DFT results

At the r2SCAN level, MgPt2RhY3Zn2 [#38] shows a wavelength of the dip in R(λ) of 520 nm and a reflectance at the local minimum of the reflection spectrum of 42 %.